Computed values

With DFT-PBEsol, we obtain for CsBr2F (P4/mmm, tetragonal) a mean electron mass of 0.35 electron masses.